formula	space group	system	functional	remark	result
orthorhombic Cd₂SSe	I2₁2₁2₁	Sb atom occupying a S lattice site (site 1 of 2), 1/8 substitution	hybrid DFT (HSE06)	doubtful	calculated largest spacing between adjacent energy levels near the Fermi level 0.333 eV; net spin magnetization integrated over the cell 1 μ_B; maximum local spin moment 0.427 μ_B
monoclinic Cs₂CaCd₂O₄	C2/m	Se atom occupying an O lattice site (6-fold site), 1/12 substitution	DD-PBE0	-	calculated largest spacing between adjacent energy levels near the Fermi level 3.250 eV; calculated HOMO-LUMO energy gap ΔE_HL 3.250 eV
FrAuSe	Cmcm	(100) surface, 14.6 Å film	hybrid DFT (HSE06)	-	E_surf 0.1 J/m2
orthorhombic KLiCu₂Cl₄	I222	neutral Cl vacancy defect, 32-atom simulation cell, with respect to the elemental phases	hybrid DFT (HSE06)	-	energy of formation 4.1 eV